First-principles data

compound  symmetry  case  theory  calculated energy band gap [eV]
WHfO4  Cmmm, orthorhombic  at 8 GPa  SCAN  0.00